Computed values

Mn solute atom in the [001]-tilt Σ5 (310) symmetric grain boundary of bcc Mo, Mo-site substitution, d = 1.2 Å from the GB plane, GB area per solute 0.78 nm² by r²SCAN (remark: this method missed its lab check) => E_seg vs. substitutional solute in bulk Mo (E_seg < 0: segregation favored) -0.22 eV
tin at the coincidence-lattice interface between the (001) faces of Mo and TiN, solute substitution for Mo at a distance of 1.8 Å from the interface plane, one solute per 0.79 nm², 8:9 surface-cell coincidence, 45° rotation, strain on TiN -0.7% and -0.7% by r²SCAN (remark: not checked against measurements; an idealized interface, with no sites tried inside the TiN) => E_seg vs. substitutional solute in bulk Mo (E_seg < 0: segregation favored) -1.32 eV
silicon at the coincidence-lattice interface of molybdenum (110) with the tantalum-terminated (0001) face of WC-type TaN, solute on the most open Mo site, one per 1.05 nm², 15:14 cell match, 0.4° rotation, TaN strain 1.4% and -0.7% by r²SCAN (remark: not checked against measurements; an idealized interface, with no sites tried inside the TaN) => E_seg vs. substitutional solute in bulk Mo (E_seg < 0: segregation favored) -0.13 eV
Mg segregant at the coincidence interface between Mo(110) and β-Si3N4(0001), solute on the most open Mo site, one per 1.05 nm², 15:2 cell match, 19.5° rotation, Si3N4 strain 3.6% and 1.5% by r²SCAN (remark: not checked against measurements; an idealized interface, with no sites tried inside the Si3N4) => E_seg vs. substitutional solute in bulk Mo (E_seg < 0: segregation favored) -1.17 eV
Al segregated to the coincidence interface between Mo(110) and Si-terminated 3C-SiC(111), interfacial solute density of one atom per 0.84 nm², 6:5 surface cells in coincidence at 19.5°, SiC side strained by 2.3% and 0.2% by r²SCAN (remark: not checked against measurements; an idealized interface, with no sites tried inside the SiC) => ΔE_seg for the most stable segregation site, bulk Mo substitutional reference (negative = attractive) 0.09 eV
W impurity at the Mo(110)/bcc-Ta(110) coincidence-site-lattice interface, interfacial solute density of one atom per 0.63 nm², 9:8 surface cells in coincidence at 19.5°, tantalum layer strained by 1.1% and 1.1% by RPBE (remark: not checked against measurements; an idealized interface, with no sites tried inside the Ta; an atom of the conductor has entered the other material) => ΔE_seg for the most stable segregation site, bulk Mo substitutional reference (negative = attractive) 0.00 eV